First-principles data

Compound & System & Method & Remark & Result \\
\hline
Sb_6 cluster on monolayer MoS$_{2}$ & lowest-energy isomer identified, without surface reaction & rev-vdW-DF2 & the same calculation in r2SCAN+rVV10 missed its lab check & binding energy per atom against isolated adatoms (positive if bound) 2.03 eV; energy to detach one atom as an isolated adatom 2.53 eV; binding energy per atom against free atoms (positive if bound) 2.53 eV; energy to split into adsorbed clusters of 4 and 2 atoms 1.17 eV; energy to split into adsorbed clusters of 3 and 3 atoms 2.38 eV \\
Rh ad-cluster of 6 atoms on Cu(111) & lowest-energy isomer identified, without surface reaction & RPBE & the same calculation in r2SCAN+rVV10 missed its lab check & binding energy per atom against isolated adatoms (positive if bound) 0.99 eV; energy per atom relative to the bulk metal 1.02 eV; binding energy per atom against free atoms (positive if bound) 3.97 eV; energy to split into adsorbed clusters of 4 and 2 atoms 1.67 eV; energy to split into adsorbed clusters of 3 and 3 atoms 1.76 eV \\
adsorbed manganese cluster of 4 atoms on graphene & lowest-energy isomer identified, without surface reaction & r2SCAN+rVV10 & this method missed its lab check & binding energy per atom against isolated adatoms (positive if bound) 0.88 eV; energy to detach one atom as an isolated adatom 1.28 eV; binding energy per atom against free atoms (positive if bound) 1.29 eV; energy to split into adsorbed clusters of 2 and 2 atoms 2.02 eV \\
a 2-atom Cu cluster on bare θ-TaN(0001), ending in Ta & lowest form found, unreacted with the surface & RPBE & the same calculation in r2SCAN+rVV10 missed its lab check & binding energy per atom against isolated adatoms (positive if bound) 0.03 eV; energy to detach one atom as an isolated adatom 0.06 eV; energy per atom relative to the bulk metal -0.29 eV; binding energy per atom against free atoms (positive if bound) 3.33 eV \\
Cu_2 cluster on monolayer WS$_{2}$ & lowest-energy isomer identified, without surface reaction & GGA-PBEsol & the same calculation in r2SCAN+rVV10 missed its lab check & binding energy per atom against isolated adatoms (positive if bound) 0.44 eV; energy to detach one atom as an isolated adatom 0.88 eV; energy per atom relative to the bulk metal 2.12 eV; binding energy per atom against free atoms (positive if bound) 1.96 eV \\
Ir ad-cluster of 3 atoms on Ru(0001) & lowest-energy isomer identified, without surface reaction & r2SCAN+rVV10 & this method missed its lab check & binding energy per atom against isolated adatoms (positive if bound) 0.37 eV; energy to detach one atom as an isolated adatom 0.69 eV; energy per atom relative to the bulk metal 1.08 eV; binding energy per atom against free atoms (positive if bound) 6.50 eV \\
3-atom Co cluster on chlorinated monoclinic HfO2(-111), with 2.3 terminal Cl and 6.9 bridging Cl per nm² & minimum-energy geometry found, adsorbate–surface reaction allowed & rev-vdW-DF2 & the same calculation in r2SCAN+rVV10 missed its lab check; it reacts with the surface, and a lower structure may well be missing & binding energy per atom against isolated adatoms (positive if bound) 0.96 eV; energy per atom relative to the bulk metal 1.89 eV; binding energy per atom against free atoms (positive if bound) 3.28 eV \\
a 3-atom Ir cluster on bare TiN(111), ending in Ti & lowest form found, unreacted with the surface & r2SCAN+rVV10 & this method missed its lab check; the program warned about an electronic state; the slab's magnetism may be an artefact & binding energy per atom against isolated adatoms (positive if bound) 0.10 eV; energy to detach one atom as an isolated adatom 0.24 eV \\
3-atom W cluster adsorbed on F-passivated Si(100)-2×1, one F bonded to every dimer atom & minimum-energy geometry found, adsorbate–surface reaction allowed & GGA-PBEsol & the same calculation in r2SCAN+rVV10 missed its lab check; an atom lies within the surface; it reacts with the surface, and a lower structure may well be missing & binding energy per atom against isolated adatoms (positive if bound) 1.74 eV; energy per atom relative to the bulk metal 2.18 eV; binding energy per atom against free atoms (positive if bound) 6.97 eV \\
a 2-atom Mo cluster on β-Si3N4(10-10) with 4.5 NH2 and 4.5 NH per nm² & lowest form found, unreacted with the surface & GGA-PBEsol & the same calculation in r2SCAN+rVV10 missed its lab check; may include a change of the surface itself; rests on an intact structure that is metastable against reacting with the surface & binding energy per atom against isolated adatoms (positive if bound) 2.50 eV; energy to detach one atom as an isolated adatom 5.00 eV \\
5-atom cluster of manganese on an α-cristobalite SiO$_{2}$(101) slab terminated with 4.9 single silanols nm⁻² & lowest-energy isomer identified, without surface reaction & rev-vdW-DF2 & the same calculation in r2SCAN+rVV10 missed its lab check; rests on an intact structure that is metastable against reacting with the surface; its magnetic state differs between methods & binding energy per atom against isolated adatoms (positive if bound) 1.10 eV; energy to detach one atom as an isolated adatom 1.89 eV; binding energy per atom against free atoms (positive if bound) 1.49 eV; energy to split into adsorbed clusters of 3 and 2 atoms 3.38 eV \\
Rh ad-cluster of 4 atoms on Ag(111) & lowest-energy isomer identified, without surface reaction & RPBE & the same calculation in r2SCAN+rVV10 missed its lab check & binding energy per atom against isolated adatoms (positive if bound) 1.12 eV; energy to detach one atom as an isolated adatom 1.66 eV; energy per atom relative to the bulk metal 1.61 eV; binding energy per atom against free atoms (positive if bound) 3.37 eV; energy to split into adsorbed clusters of 2 and 2 atoms 1.90 eV \\
Bi_6 cluster on monolayer WSe$_{2}$ & lowest-energy isomer identified, without surface reaction & HSE06+D3(BJ)//r2SCAN+rVV10 & the same calculation in r2SCAN+rVV10 missed its lab check & binding energy per atom against isolated adatoms (positive if bound) 1.83 eV; binding energy per atom against free atoms (positive if bound) 2.38 eV; energy to split into adsorbed clusters of 4 and 2 atoms 1.45 eV \\
a 2-atom Bi cluster on bare AlN(10-10) & lowest form found, unreacted with the surface & rev-vdW-DF2 & the same calculation in r2SCAN+rVV10 missed its lab check & binding energy per atom against isolated adatoms (positive if bound) 0.72 eV; energy to detach one atom as an isolated adatom 1.44 eV; binding energy per atom against free atoms (positive if bound) 2.91 eV \\
Mo5 on F-terminated α-Al$_{2}$O$_{3}$(0001) (bridging F density 15.3 nm⁻²) & lowest-energy isomer identified, without surface reaction & r2SCAN+rVV10 & this method missed its lab check; rests on an intact structure that is metastable against reacting with the surface & binding energy per atom against isolated adatoms (positive if bound) 2.19 eV; energy to detach one atom as an isolated adatom 3.51 eV; energy per atom relative to the bulk metal 3.65 eV; binding energy per atom against free atoms (positive if bound) 2.34 eV; energy to split into adsorbed clusters of 3 and 2 atoms 4.31 eV \\
adsorbed Co5 cluster on the basal plane of monolayer 1T-PtSe$_{2}$ & lowest-energy isomer identified, without surface reaction & r2SCAN+rVV10 & this method missed its lab check; rests on an intact structure that is metastable against reacting with the surface; the flat form isn't level & binding energy per atom against isolated adatoms (positive if bound) 0.55 eV; energy to detach one atom as an isolated adatom 0.81 eV; binding energy per atom against free atoms (positive if bound) 2.90 eV; energy to split into adsorbed clusters of 3 and 2 atoms 1.41 eV \\
a 6-atom Mo cluster on monolayer 1T-SnS2 & lowest form found, unreacted with the surface & r2SCAN+rVV10 & this method missed its lab check; rests on an intact structure that is metastable against reacting with the surface & binding energy per atom against isolated adatoms (positive if bound) 0.19 eV; energy per atom relative to the bulk metal 2.02 eV; binding energy per atom against free atoms (positive if bound) 3.96 eV; energy to split into adsorbed clusters of 4 and 2 atoms 1.61 eV; energy to split into adsorbed clusters of 3 and 3 atoms 2.96 eV \\
Mo_n (n = 4) on bare rutile-phase TiO$_{2}$(110) & lowest-energy isomer identified, without surface reaction & GGA-PBEsol & the same calculation in r2SCAN+rVV10 missed its lab check; depends on the slab's thickness & binding energy per atom against isolated adatoms (positive if bound) 1.77 eV; energy to detach one atom as an isolated adatom 2.96 eV; energy per atom relative to the bulk metal 2.19 eV; binding energy per atom against free atoms (positive if bound) 4.93 eV; energy to split into adsorbed clusters of 2 and 2 atoms 2.98 eV \\
Ru_6 cluster on monolayer MoSe$_{2}$ & lowest-energy isomer identified, without surface reaction & r2SCAN+rVV10 & this method missed its lab check; the program warned about an electronic state; its magnetic state differs between methods & binding energy per atom against isolated adatoms (positive if bound) 1.47 eV; energy to detach one atom as an isolated adatom 2.34 eV; energy per atom relative to the bulk metal 2.74 eV; binding energy per atom against free atoms (positive if bound) 3.93 eV; energy to split into adsorbed clusters of 3 and 3 atoms 4.18 eV \\
Co_6 on clean RuO$_{2}$(110) & lowest-energy isomer identified, without surface reaction & r2SCAN+rVV10 & this method missed its lab check; the slab's magnetism may be an artefact & binding energy per atom against isolated adatoms (positive if bound) 0.48 eV; energy to detach one atom as an isolated adatom 0.47 eV; binding energy per atom against free atoms (positive if bound) 4.15 eV \\
Sn ad-cluster of 4 atoms on W(110) & lowest-energy isomer identified, without surface reaction & RPBE & the same calculation in r2SCAN+rVV10 missed its lab check & binding energy per atom against isolated adatoms (positive if bound) 0.13 eV; energy to detach one atom as an isolated adatom 0.16 eV; binding energy per atom against free atoms (positive if bound) 4.01 eV; energy to split into adsorbed clusters of 2 and 2 atoms 0.11 eV \\
In_6 on β-Mo$_{2}$N-structured tetragonal W$_{2}$N(001), bare surface & lowest-energy isomer identified, without surface reaction & GGA-PBEsol & the same calculation in r2SCAN+rVV10 missed its lab check; a larger cell may hold a lower, longer shape; the surface is metastable, as it has a lower form & binding energy per atom against isolated adatoms (positive if bound) -0.07 eV; energy to detach one atom as an isolated adatom -0.37 eV; binding energy per atom against free atoms (positive if bound) 3.44 eV; energy to split into adsorbed clusters of 4 and 2 atoms -0.02 eV; energy to split into adsorbed clusters of 3 and 3 atoms -0.22 eV \\
a 5-atom W cluster on monolayer MoTe2 & lowest form found, unreacted with the surface & r2SCAN+rVV10 & this method missed its lab check; an atom lies within the surface; includes the cost of raising sunken adatoms to the surface; rests on an intact structure that is metastable against reacting with the surface & binding energy per atom against isolated adatoms (positive if bound) -0.32 eV; energy to detach one atom as an isolated adatom 0.96 eV \\
Al_5 on clean MgO(100) & lowest-energy isomer identified, without surface reaction & GGA-PBEsol & the same calculation in r2SCAN+rVV10 missed its lab check & binding energy per atom against isolated adatoms (positive if bound) 1.28 eV; energy to detach one atom as an isolated adatom 1.26 eV; energy per atom relative to the bulk metal 1.13 eV; binding energy per atom against free atoms (positive if bound) 2.68 eV; energy to split into adsorbed clusters of 3 and 2 atoms 2.24 eV \\
Sn ad-cluster of 6 atoms on Ta(110) & lowest-energy isomer identified, without surface reaction & RPBE & the same calculation in r2SCAN+rVV10 missed its lab check & binding energy per atom against isolated adatoms (positive if bound) 0.25 eV; energy to detach one atom as an isolated adatom 0.32 eV; binding energy per atom against free atoms (positive if bound) 3.84 eV; energy to split into adsorbed clusters of 4 and 2 atoms 0.17 eV; energy to split into adsorbed clusters of 3 and 3 atoms 0.32 eV \\
Ag_3 on clean ZrN(100) & lowest-energy isomer identified, without surface reaction & GGA-PBEsol & the same calculation in r2SCAN+rVV10 missed its lab check & binding energy per atom against isolated adatoms (positive if bound) 0.21 eV; energy per atom relative to the bulk metal 0.94 eV; binding energy per atom against free atoms (positive if bound) 2.15 eV \\
a 2-atom W cluster on Al(111) & lowest form found, including any reaction with the surface & GGA-PBEsol & the same calculation in r2SCAN+rVV10 missed its lab check; includes a reaction with the surface & binding energy per atom against isolated adatoms (positive if bound) 1.37 eV; energy to detach one atom as an isolated adatom 2.75 eV; energy per atom relative to the bulk metal 3.11 eV; binding energy per atom against free atoms (positive if bound) 6.04 eV \\